Computed values

[PET-OMat-S (machine-learned potential)] zinc-blende indium mononitride: total energy per atom referenced to the wurtzite (B4) structure = 5.49 meV per atom